Formula, Space group, Theory, Optical index n, n_max − n_min
orthorhombic PaO5I, Pna21, "r²SCAN, of the electrons alone, at long wavelengths", 2.310, 0.146